Mo4W5 (C2/m) | GGA-PBEsol | V/N: 15.6 A^3/atom
Ge6TeSe3S2 (#1), -1% (001) biaxial strain | GGA-PBEsol | V/N: 21.6 A^3/atom
NbTi2SnS8 (P3m1) | r2SCAN+rVV10 | near-Fermi-level density of states (DOS, window half-width ≈ 0.4 eV): 0.299 states/eV per atom
Cd2Pb3S3Se2 (#44) | PET-OMAD-S (machine-learned potential) | ΔHf: -0.39 eV atom⁻¹